Computed values

With r2SCAN, we obtain for CaMg₂Ga₆ (Immm, orthorhombic) an EFG Vzz (Ca) of 2.06 ×10²¹ V/m², a quadrupole asymmetry parameter for calcium of 0.66, a Ca quadrupolar coupling constant CQ (absolute value) of 2.03 MHz, a highest nuclear quadrupole resonance frequency of calcium of 0.415 MHz, an EFG Vzz (Mg) of -0.82 ×10²¹ V/m² and a quadrupole asymmetry parameter for magnesium of 0.16.

Calculations on SrAg₃In₄ (P4/mmm, tetragonal) with r2SCAN yield an EFG Vzz (Sr) of 3.88 ×10²¹ V/m², a quadrupole asymmetry parameter for strontium of 0.00, a Sr quadrupolar coupling constant CQ (absolute value) of 28.6 MHz, a highest nuclear quadrupole resonance frequency of strontium of 4.77 MHz, an EFG Vzz (In) of 3.06 ×10²¹ V/m² and a quadrupole asymmetry parameter for indium of 0.89.

Calculations on HfTiSnC (P-3m1, trigonal) with r2SCAN yield an EFG Vzz (Hf) of 10.1 ×10²¹ V/m², a quadrupole asymmetry parameter for hafnium of 0.00, a Hf quadrupolar coupling constant CQ (absolute value) of 826 MHz, a highest nuclear quadrupole resonance frequency of hafnium of 177 MHz, an EFG Vzz (Ti) of 1.98 ×10²¹ V/m² and a quadrupole asymmetry parameter for titanium of 0.00.

Calculations on Gd₂CoSi₂ (C2/m, monoclinic) with r2SCAN yield an EFG Vzz (Co) of 4.55 ×10²¹ V/m², a quadrupole asymmetry parameter for cobalt of 0.94, a Co quadrupolar coupling constant CQ (absolute value) of 46.3 MHz and a highest nuclear quadrupole resonance frequency of cobalt of 8.97 MHz.

Calculations on VSb3(PO4)4 (Pm) with r²SCAN+U yield an EFG Vzz (V) of 8.02 ×10²¹ V/m², a quadrupole asymmetry parameter for vanadium of 0.22, a V quadrupolar coupling constant CQ (absolute value) of 10.1 MHz and a highest nuclear quadrupole resonance frequency of vanadium of 2.15 MHz.

Calculations on ScTa₅Ru₆ (Cmmm, orthorhombic) with r2SCAN yield an EFG Vzz (Sc) of 0.21 ×10²¹ V/m², a quadrupole asymmetry parameter for scandium of 0.27, a Sc quadrupolar coupling constant CQ (absolute value) of 1.12 MHz and a highest nuclear quadrupole resonance frequency of scandium of 0.237 MHz.

Calculations on TaRhGa (P-62m, hexagonal) with r2SCAN yield an EFG Vzz (Ta) of -14.6 ×10²¹ V/m², a quadrupole asymmetry parameter for tantalum of 0.88, a Ta quadrupolar coupling constant CQ (absolute value) of 1118 MHz, a highest nuclear quadrupole resonance frequency of tantalum of 220 MHz, an EFG Vzz (Ga) of 6.06 ×10²¹ V/m² and a quadrupole asymmetry parameter for gallium of 0.27.

With r2SCAN, we obtain for TiNb₂Ga₂ (P4/mbm, tetragonal) an EFG Vzz (Ti) of 1.03 ×10²¹ V/m², a quadrupole asymmetry parameter for titanium of 0.00, a Ti quadrupolar coupling constant CQ (absolute value) of 6.17 MHz, a highest nuclear quadrupole resonance frequency of titanium of 1.32 MHz, an EFG Vzz (Nb) of 1.64 ×10²¹ V/m² and a quadrupole asymmetry parameter for niobium of 0.45.

Calculations on LiCuZrTe3 (C2/m) with r²SCAN+rVV10 yield an EFG Vzz (Li) of -0.118 ×10²¹ V/m², a quadrupole asymmetry parameter for lithium of 0.20, a Li quadrupolar coupling constant CQ (absolute value) of 0.114 MHz, a highest nuclear quadrupole resonance frequency of lithium of 0.057 MHz, an EFG Vzz (Cu) of 3.92 ×10²¹ V/m² and a quadrupole asymmetry parameter for copper of 0.38.

With r²SCAN+rVV10, we obtain for PrSmNBr₃ (C2/m, monoclinic) an EFG Vzz (N) of 1.92 ×10²¹ V/m², a quadrupole asymmetry parameter for nitrogen of 0.16, a N quadrupolar coupling constant CQ (absolute value) of 0.948 MHz and a highest nuclear quadrupole resonance frequency of nitrogen of 0.749 MHz.

With r²SCAN+rVV10, we obtain for Na2RaSnS4 (I-42m) an EFG Vzz (Na) of 1.88 ×10²¹ V/m², a quadrupole asymmetry parameter for sodium of 0.00, a Na quadrupolar coupling constant CQ (absolute value) of 4.72 MHz, a highest nuclear quadrupole resonance frequency of sodium of 2.36 MHz, an EFG Vzz (Ra) of -10.1 ×10²¹ V/m² and a quadrupole asymmetry parameter for radium of 0.00.

Calculations on MgPt₆B₃ (Cm, monoclinic) with r2SCAN yield an EFG Vzz (Mg) of 1.16 ×10²¹ V/m², a quadrupole asymmetry parameter for magnesium of 0.26, a Mg quadrupolar coupling constant CQ (absolute value) of 5.60 MHz and a highest nuclear quadrupole resonance frequency of magnesium of 1.66 MHz.

Calculations on Ba₆SbP₂Cl₃ (C2/m, monoclinic) with r²SCAN+rVV10 yield an EFG Vzz (Sb) of 6.04 ×10²¹ V/m², a quadrupole asymmetry parameter for antimony of 0.21, a Sb quadrupolar coupling constant CQ (absolute value) of 79.3 MHz, a highest nuclear quadrupole resonance frequency of antimony of 23.6 MHz, an EFG Vzz (P) of 1.38 ×10²¹ V/m² and a quadrupole asymmetry parameter for phosphorus of 0.19.

Calculations on Hf₃Pd₁₂Bi (P4/mmm, tetragonal) with r2SCAN yield an EFG Vzz (Bi) of 12.0 ×10²¹ V/m², a quadrupole asymmetry parameter for bismuth of 0.00, a Bi quadrupolar coupling constant CQ (absolute value) of 122 MHz and a highest nuclear quadrupole resonance frequency of bismuth of 20.4 MHz.

With r²SCAN+rVV10, we obtain for C₁₁H₁₉NO (P-1, triclinic) an EFG Vzz (O) of -15.6 ×10²¹ V/m², a quadrupole asymmetry parameter for oxygen of 0.25, an O quadrupolar coupling constant CQ (absolute value) of 9.63 MHz, a highest nuclear quadrupole resonance frequency of oxygen of 2.85 MHz, an EFG Vzz (N) of -6.44 ×10²¹ V/m² and a quadrupole asymmetry parameter for nitrogen of 0.38.

With r²SCAN+rVV10, we obtain for RbIrH2Cl8 (P-1) an EFG Vzz (Rb) of 0.52 ×10²¹ V/m², a quadrupole asymmetry parameter for rubidium of 0.27, a Rb quadrupolar coupling constant CQ (absolute value) of 1.66 MHz, a highest nuclear quadrupole resonance frequency of rubidium of 0.842 MHz, an EFG Vzz (H) of 1.94 ×10²¹ V/m² and a quadrupole asymmetry parameter for hydrogen of 0.02.